compound  case  functional  remark  ΔE_el(separated reactants → product complex) [kJ mol⁻¹]
the aqueous cleavage of the Si-N bond of Si(NH2)3-NH2 (a cluster model of silicon nitride) by OH⁻  3 further explicit waters, etchant at 1 mol/L, associative path  ωB97M-V/SMD//B3LYP-D4  this method missed its lab check  -100.5
the aqueous cleavage of the Si-H bond of Si(NH2)3-H (a cluster model of hydrogen-rich nitride or polysilazane) by OH⁻  3 further explicit waters, etchant at 1 mol/L, associative path  ωB97M-V/SMD//B3LYP-D4  this method missed its lab check  -118.7
the aqueous cleavage of the Si-H bond of Si(SiH3)(PH2)(OH)-H (a cluster model of silicon with phosphorus) by OH⁻  3 further explicit waters, etchant at 1 mol/L, associative path  ωB97M-V/SMD//B3LYP-D4  this method missed its lab check  -131.8
the aqueous cleavage of the Ti-N bond of Ti(OH)3-NHTi(OH)3 (a cluster model of the oxidised surface of a nitride of Ti) by Cl⁻  3 further explicit waters, etchant at 1 mol/L, a path on which the metal first binds the new group  ωB97M-V/SMD//B3LYP-D4  this method missed its lab check; includes the metal's uptake of water; the metal may hold too few waters; forms with a further bridge, which can be much lower, were left out  -139.3
cleavage of the Y–O bond by H2O2 (O–O bond retained) in water for the Y(OH)2(H2O)-OY(OH)2(H2O) cluster model of Y2O3  with 3 extra explicit water molecules and 1 M etchant, route where the new group first attaches to the metal  ωB97M-V/SMD//B3LYP-D4  this method missed its lab check; includes the metal's uptake of water; the metal may hold too few waters; forms with a further bridge, which can be much lower, were left out  -118.4
the aqueous cleavage of the Si-O bond of Si(NH2)(OH)2-OSiH3 (a cluster model of silicon oxynitride) by HF2⁻  3 further explicit waters, etchant at 1 mol/L, associative path  ωB97M-V/SMD//B3LYP-D4  this method missed its lab check  -87.6
Si(NHSiH3)2F-NHSiH3 + NH4⁺/HF2⁻ reaction in water (Si–N cleavage, silicon nitride cluster model)  1 M pre-complexed etchant, +3 explicit H2O, associative route  ωB97M-V/SMD//B3LYP-D4  this method missed its lab check  -111.9
Ge–O bond-breaking reaction in the etching of SiGe oxide by aqueous HF with H3O⁺, modeled by the Ge(OH)3-OSiH3 cluster  1 M pre-complexed etchant, +3 explicit H2O, associative route  ωB97M-V/SMD//B3LYP-D4  this method missed its lab check  -51.8
F⁻-induced Ge–Si bond scission in the SiGe model cluster Ge(SiH3)(OH)2-SiH3 in water  associative pathway, 2 additional explicit waters, etchant concentration 1 mol/L  ωB97M-V/SMD//B3LYP-D4  this method missed its lab check  -71.5
the aqueous cleavage of the Si-N bond of Si(OSiH3)2(NH2)-NHSiH3 (a cluster model of silicon oxynitride) by F⁻  3 further explicit waters, etchant at 1 mol/L, associative path  ωB97M-V/SMD//B3LYP-D4  this method missed its lab check  -78.7
the aqueous cleavage of the Si-Si bond of SiH2(OH)-SiH2OH (a cluster model of silicon) by F⁻  3 further explicit waters, etchant at 1 mol/L, associative path  ωB97M-V/SMD//B3LYP-D4  this method missed its lab check  -161.2
cleavage of the SiF-Si bond beneath the dimer of the H-capped Si9 cage model of Si(100) by OH⁻ in water  associative pathway, 3 additional explicit waters, etchant concentration 1 mol/L  ωB97M-V/SMD//B3LYP-D4  this method missed its lab check  -175.0
aqueous cleavage of the Si-O bond of Si(CH=CH2)(OH)2-OSiH3 (a cluster model of a low-k film or a silane's monolayer) by H3PO4  associative pathway, 3 additional explicit waters, etchant concentration 1 mol/L  ωB97M-V/SMD//B3LYP-D4  this method missed its lab check  -44.2
aqueous cleavage of the Si-O bond of Si(CH2SiH3)(OH)2-OSiH3 (a cluster model of a low-k film or a silane's monolayer) by H3PO4  associative pathway, 3 additional explicit waters, etchant concentration 1 mol/L  ωB97M-V/SMD//B3LYP-D4  this method missed its lab check  -46.2
aqueous cleavage of the Si-N bond of Si(NH2)3-NHSiH3 (a cluster model of silicon nitride) by HO2⁻ (keeping its O-O bond)  associative pathway, 3 additional explicit waters, etchant concentration 1 mol/L  ωB97M-V/SMD//B3LYP-D4  this method missed its lab check  -59.4
aqueous-phase F⁻ attack that cleaves the Si–N bond of the SiN_x model cluster Si(NH2)3-NHSiH3  associative pathway, 3 additional explicit waters, etchant concentration 1 mol/L  ωB97M-V/SMD//B3LYP-D4  this method missed its lab check  -56.9
aqueous reaction Si(NH2)(OH)2-NH2 + OH⁻ (Si–N scission, SiN_x cluster model)  associative pathway, 3 additional explicit waters, etchant concentration 1 mol/L  ωB97M-V/SMD//B3LYP-D4  this method missed its lab check  -118.3
cleavage of the Al–O bond by H2O2 (O–O bond retained) in water for the Al(OH)F(H2O)-OAl(OH)2(H2O) cluster model of Al2O3  with 3 extra explicit water molecules and 1 M etchant, route where the new group first attaches to the metal  ωB97M-V/SMD//B3LYP-D4  this method missed its lab check; includes the metal's uptake of water; the metal may hold too few waters; forms with a further bridge, which can be much lower, were left out  -60.6
the aqueous cleavage of the Si-N bond of Si(NH2)3-N(SiH3)2 (a cluster model of silicon nitride) by H3PO4 with H3O⁺  3 further explicit waters, etchant at 1 mol/L, its parts already together, associative path  ωB97M-V/SMD//B3LYP-D4  this method missed its lab check  -200.6
Si-Si bond-breaking attack of OH⁻(aq) on the Si(OH)3-SiH3 cluster model of silicon  associative pathway, 2 additional explicit waters, etchant concentration 1 mol/L  ωB97M-V/SMD//B3LYP-D4  this method missed its lab check  -183.7
reaction of H3PO4 with TaO(OH)2–OTaO(OH)2 (model compound for Ta2O5) that cleaves the Ta–O linkage in aqueous solution  with 3 extra explicit water molecules and 1 M etchant, route where the new group first attaches to the metal  ωB97M-V/SMD//B3LYP-D4  this method missed its lab check; includes the metal's uptake of water; the metal may hold too few waters; forms with a further bridge, which can be much lower, were left out  -157.4
OH⁻ attack on Si(OH)3-H in water leading to Si–H cleavage  associative pathway, 3 additional explicit waters, etchant concentration 1 mol/L  ωB97M-V/SMD//B3LYP-D4  this method missed its lab check  -136.8
reaction of HBr with InCl2(H2O)–PH2 (model compound for InP) that cleaves the In–P linkage in aqueous solution  3 additional explicit water molecules, 1 M preassociated etchant, incoming ligand binds to the metal first  ωB97M-V/SMD//B3LYP-D4  this method missed its lab check; includes the metal's uptake of water; the metal may hold too few waters  -86.4
Si–O bond cleavage in Si(OSiH3)2(OH)-OSiH3 (SiO2 cluster model) by two HF molecules in aqueous solution  1 M pre-complexed etchant, +3 explicit H2O, associative route  ωB97M-V/SMD//B3LYP-D4  this method missed its lab check  -47.5